First-principles data

hydroxylated α-cristobalite SiO2(101) (single silanols, 4.9 OH/nm²), reaction O-H* + Si2Cl6 → O-SiCl3* + SiHCl3 (first ligand exchange; SiCl3 = trichlorosilyl), 1.63 nm² cell by transition-state theory on HSE06-D3(BJ)//r2SCAN+rVV10 with a ωB97M-V cluster correction (remark: r2SCAN+rVV10 missed its lab check on barriers; a higher saddle may lie on the way) -> common logarithm of the reaction rate in s⁻¹ per open site under 1 Torr of reactant gas at 100 °C -11.4, common logarithm of the reaction rate in s⁻¹ per open site under 1 Torr of reactant gas at 200 °C -9.1, common logarithm of the reaction rate in s⁻¹ per open site under 1 Torr of reactant gas at 300 °C -7.6, common logarithm of the reaction rate in s⁻¹ per open site under 1 Torr of reactant gas at 400 °C -6.5, common logarithm of the rate coefficient in s⁻¹ for reaction from the adsorbed state at T = 100 °C -7.1, common logarithm of the rate coefficient in s⁻¹ for reaction from the adsorbed state at T = 200 °C -3.0
silicon (100) surface in the 2×1 reconstruction with one hydrogen atom at each end of every dimer, etch step (*Si)2(*SiH)Si(CH3) + HCl(g) → (*Si)2SiCl(CH3) + *SiH2 (HCl breaking the Si-Si dimer bond), 1.18 nm² cell by transition-state theory on HSE06-D3(BJ)//r2SCAN+rVV10 with a ωB97M-V cluster correction (remark: r2SCAN+rVV10 missed its lab check on barriers) -> log10 of the elementary-step rate per free surface site in s⁻¹ from the gas at p = 1 Torr and T = 25 °C -18.5, log10 of the elementary-step rate per free surface site in s⁻¹ from the gas at p = 1 Torr and T = 250 °C -9.3, log10 of the elementary-step rate per free surface site in s⁻¹ from the gas at p = 1 Torr and T = 600 °C -4.3, common logarithm of the rate coefficient in s⁻¹ for crossing the barrier from the adsorbed state at 25 °C -11.4